Simulation summary

Formula  Functional  Specific resistance [fΩ m²]
a Σ17(410) grain boundary in Cu  LDA (SIESTA, on a learned potential's structure, basis: double-ζ polarised, grid ry: 400, mesh ang: 28, reach ang: 10, transmission mesh ang: 130)  0.129
Co Σ11(113) grain boundary with B at interstitial site 1  r2SCAN (our DFT code, cutoff ev: 600, lead ang: 28, mesh ang: 32, transmission mesh ang: 130)  0.579
intergranular boundary parallel to (10-12) in Ru  LDA (CP2K, unrelaxed, basis: double-ζ polarised, mesh ang: 28, transmission mesh ang: 130)  0.554
Co Σ11(113) grain boundary with C at interstitial site 1  r2SCAN (our DFT code, mesh ang: 32, transmission mesh ang: 130)  0.701